crystal	space group	system	method	remark	result	observed
NiAs-type PtBi	P63/mmc	-	RPBE	-	a-axis length 4.4612 Å; unit-cell parameter c 5.6152 Å	a = 4.315, c = 5.49 Å (NiAs type, powder, 298 K, X-ray diffraction)
SiF$_4$ adsorbed on the (110) facet of Mo$_3$Si with Si as the terminating layer	-	-	r2SCAN+rVV10//rev-vdW-DF2	the same calculation in rev-vdW-DF2 missed its lab check	adsorption energy E$_{ads}$ (negative = bound) -0.28 eV; formation energy w.r.t. HF(g) + SiH$_4$(g) + H$_2$(g) -5.81 eV	-
N on O's site in amorphous In-Ga oxide (In:Ga = 1:2)	-	at an O site originally bonded to Ga at 1.82 Å, In at 2.10 Å, In at 2.21 Å	HSE06 (relaxed in HSE06)	a learned potential made the glass; not checked against measurements, and a related check on crystals missed; one site in one model	effective correlation energy U_eff 0.66 eV	-
amorphous hydrogenated silicon carbide (a-SiC:H) containing 42 at.% hydrogen (Si$_{40}$C$_{44}$H$_{60}$ model)	-	one Kr atom, one cell's bottleneck, 9 Si/9 C ring, center 1.42 Å from nearest undisplaced glass atom, min. contact Kr–H 2.16 Å	r2SCAN+rVV10	not checked against measurements; the glass is a bond-switching model	E$_a$ for permeation (highest transition state on the easiest route through the glass vs. the free gas) 2.79 eV; E$_a$ for diffusion (highest transition state on the easiest route through the glass vs. the most stable site) 3.14 eV; ZPE correction to the activation energy of permeation 0.02 eV	-
amorphous Al$_2$O$_3$ with 7.2 OH per 100 Å² of surface	-	reaction Ru(tmm)(CO)3 → Ru(tmm)(CO)2* + CO (Ru(tmm)(CO)3 = tricarbonyl(trimethylenemethane)ruthenium) at a full inhibitor layer of acetylacetone (enol) (bound by Hacac + OH* → C5H7O2* + H2O; 3.6 per nm²), 1.11 nm² periodic slab model	optB88-vdW//r2SCAN+rVV10	not checked against measurements; a higher saddle may lie on the way; a surface atom is drawn up, over an unknown barrier; an unconfirmed saddle; one patch of a glass that a learned potential made; the slab has a lower form	apparent barrier (transition state vs. separated reactants) 1.84 eV; E$_{TS}$ − E$_{IS}$, with the adsorbed state as initial state (IS) 2.56 eV; inhibitor-induced shift in transition-state energy (inhibited minus uninhibited surface, each at its best site) 1.27 eV	-
α-cristobalite SiO$_2$ (101) with silanol number α$_{OH}$ = 4.9 nm⁻² (single silanols)	-	O atom (in C7H5O2Ru; bonded to C; one of 2 alike) of the adsorbed product of the step O-H* + RuCpEt(CO)2 → O-Ru(C5H5)(CO)2* + C2H6, areal coverage of 0.61 per square nanometer	r2SCAN ΔSCF on r2SCAN+rVV10 geometries	not checked against measurements; the product may have lower forms	core-level O 1s binding-energy shift (relative to O bonded to C in gaseous RuCpEt(CO)2) 0.76 eV; initial-state part of the O 1s shift (relative to O bonded to C in gaseous RuCpEt(CO)2) 1.30 eV; final-state (screening) part of the O 1s shift (relative to O bonded to C in gaseous RuCpEt(CO)2) -0.54 eV	-
Ti-site co-substituted CaTiO$_3$ perovskite (1 Y + 1 Ta, 8-f.u. cell)	-	lowest-energy configuration found, zero stress, space group P1	DD-PBE0 on r2SCAN+rVV10 geometries	not checked against measurements	calculated energy band gap 4.1 eV	-
3C-silicon carbide	No. 216	Mg$_\text{Si}$ center, defect charge -2, conc. 1E20 cm-3, temp. 300 K, relaxation-time approx., w/o free-carrier scattering	HSE06 (partly with r2SCAN force constants) + T-matrix and Boltzmann transport	the same calculation in r2SCAN missed its lab check on dopants that give free carriers; the defect's scattering is probably a little low; may not be converged in the phonon mesh	50% accumulation frequency of the lattice thermal conductivity 4.1 THz; mean free path below which phonons carry 50% of the heat 970 nm	-
single gas-phase pair of neutral C and Ge atoms	-	C → Ge (at rest), vs. E$_{lab}$, classical scattering on the repulsive part of V(r), lowest state found	scalar-relativistic r2SCAN	not checked against measurements	S$_n$ at 117 eV 60.8 eV Å²; S$_n$ at 350 eV 100 eV Å²; S$_n$ at 1165 eV 158 eV Å²; S$_n$ at 3496 eV 199 eV Å²	-
a-HfO$_2$ functionalized with OH at 6.7 groups/nm²	-	O atom (bonded to Mo; accepting an H bond from O) of intact adsorbed MoO2Cl2, areal coverage of 0.84 per square nanometer	r2SCAN ΔSCF on r2SCAN+rVV10 geometries	its lab check passed, but had no case like this; one small patch, and a learned potential made the glass	initial-state component of the O 1s binding energy shift with respect to the substrate line 1.68 eV	-
InP:Mg (F-43m, N_Mg = 7.3×10²⁰ cm⁻³, 3.7% of In sites)	-	periodically arranged neutral impurities, cell dimensions from r2SCAN+rVV10 for the undoped crystal, no spin-orbit interaction	HSE06 on r2SCAN geometries	this method missed its lab check	calculated E$_g$(doped) − E$_g$(undoped), taken between host-like band edges 0.021 eV	-
single gas-phase pair of neutral Cu and Cd atoms	-	lowest state found, referenced to the free atoms	scalar-relativistic Hartree-Fock	not checked against measurements	E$_{int}$ at R = 0.7 Å 632.6 eV; E$_{int}$ at R = 0.8 Å 385.4 eV; E$_{int}$ at R = 0.9 Å 243.6 eV; E$_{int}$ at R = 1 Å 156.6 eV; E$_{int}$ at R = 1.1 Å 102.2 eV; E$_{int}$ at R = 1.2 Å 66.24 eV	-